- Zn4Se3O [No. 38]: PBE mean distance from Se to its 4 nearest neighbours 2.465 Å
- Zn4SeO3 [No. 38]: PBE mean distance from Se to its 4 nearest neighbours 2.382 Å
- Li2H2SeO5 [No. 4]: PBEsol mean distance from Se to its 4 nearest neighbours 1.657 Å
- Cd3CoSe3S [No. 38]: PBE mean distance from Se to its 4 nearest neighbours 2.620 Å